Simulation summary

monoclinic Ag2Cd2I5Cl in Cm, No. 8 | PBEsol (remark: doubtful: the cell and its end members may not have kept one structure) | enthalpy of mixing ΔH_mix from the C2/m end members AgCdCl3 and AgCdI3 0.061 meV per atom